First-principles data

At the HSE06 level, ordered Zn₀.₅Hg₀.₅Te [P4̄m2, tetragonal] (remark: doubtful: it includes the strain energy of another functional's geometry) shows an energy of mixing from ZnTe and HgTe in the F-43m structure of 10.47 meV/atom.
According to PBEsol, Ca₃Tl₂Cd [P3̄m1, trigonal] has a density of states within about 0.4 eV of the Fermi level of 0.530 states/eV per atom, a shear modulus (Hill average) of 21.77 GPa, a Young's modulus (Hill average) of 54.69 GPa, a highest zone-centre vibration of the computed cell of 168.2 cm⁻¹, an energy of mixing from CaTl and CaCd in the Pm-3m structure of -8.272 meV/atom and a Poisson's ratio (Hill average) of 0.256.